First-principles data

corundum (Al2O3), aluminum vacancy (V_Al), spin-polarized, total moment 2 μB at charge state +1 and 3 μB at charge state 0, not the lowest-energy structure but a metastable one at charge state 0 by DFT-r2SCAN (remark: the spin is unsure; a lower electronic state was found; the carrier changes its orbital on the way; one vibration describes it poorly; one charge would lose its carrier to a band; from an extrapolated curve; such barriers missed their lab check, and real ones can be far lower) => classical barrier to hole trapping by the defect in charge state 0, from configuration-coordinate curves 0.81 eV
InGaZnO4 [P2/m], W on In's site, with its cations ordered, on the In site with 6 O neighbours at a mean 2.19 Å, net spin 1 μB at charge +2 and 2 μB at charge +1 by DFT-r2SCAN (remark: one charge would lose its carrier to a band; such barriers missed their lab check, and real ones can be far lower) => classical barrier to hole trapping by the defect in charge state +1, from configuration-coordinate curves 0.31 eV
monoclinic HfO2 [No. 14], oxygen vacancy neighboring tin at the hafnium position (V_O–Sn_Hf), O site with 3 Hf ligands, mean bond length 2.08 Å, net spin moment 0 μB when the charge is +2 and 1 μB when it is +1, metastable geometry at charge +1 by DD-r2SCAN (remark: one charge is never the lowest (negative U); the host also self-traps holes; such barriers missed their lab check, and real ones can be far lower) => classical barrier to hole trapping by the defect in charge state +1, from configuration-coordinate curves 1.04 eV, Marcus barrier height for hole trapping at the defect with charge +1 0.75 eV
β-N4Si3 [No. 176], germanium at the nitrogen position (Ge_N), N site with 3 Si ligands, mean bond length 1.73 Å, net spin moment 0 μB when the charge is +3 and 1 μB when it is +2, metastable geometry at charge +3 by HISS (remark: a lower electronic state was found; one charge is never the lowest (negative U); one vibration describes it poorly; such barriers missed their lab check, and real ones can be far lower) => classical barrier to hole trapping by the defect in charge state +2, from configuration-coordinate curves 0.27 eV, Marcus barrier height for hole trapping at the defect with charge +2 0.20 eV
alpha-quartz O2Si, mercury at the silicon position (Hg_Si), spin-polarized, total moment 1 μB at charge state -1 and 0 μB at charge state -2, not the lowest-energy structure but a metastable one at charge state -2 by DD-r2SCAN (remark: such barriers missed their lab check, and real ones can be far lower) => classical activation energy for electron capture at charge -1, from the CC diagram 2.06 eV, Marcus barrier height for electron trapping at the defect with charge -1 2.47 eV
4H-CSi, interstitial tantalum (Ta_i), spin magnetic moments of 1 and 0 μB in charge states +2 and +1, respectively by DFT-r2SCAN (remark: from an extrapolated curve; such barriers missed their lab check, and real ones can be far lower) => classical barrier to hole trapping by the defect in charge state +1, from configuration-coordinate curves 0.86 eV
monoclinic Ga2O3, copper at the gallium position (Cu_Ga), Ga site with 6 O ligands, mean bond length 2.00 Å, net spin moment 3 μB when the charge is +1 and 2 μB when it is 0 by DFT-HSE06 (remark: the host also self-traps holes; such barriers missed their lab check, and real ones can be far lower) => classical barrier to hole trapping by the defect in charge state 0, from configuration-coordinate curves 0.10 eV
Ge-I, lattice vacancy (V_Ge), spin-polarized, total moment 1 μB at charge state -1 and 2 μB at charge state -2, not the lowest-energy structure but a metastable one at charge state -1 by HISS (remark: the spin is unsure; from an extrapolated curve; such barriers missed their lab check, and real ones can be far lower) => classical activation energy for electron capture at charge -1, from the CC diagram 0.79 eV, classical barrier to hole trapping by the defect in charge state -2, from configuration-coordinate curves 0.61 eV